First-principles data

Co at the Σ7 (111) twist grain boundary of fcc Cu, substituting for Cu, 0.86 solute atoms per nm² / DFT-LDA (remark: the solute's site lies off the boundary plane; the solute changed the boundary's structure) / magnetic moment of the Co solute: 1.05 μB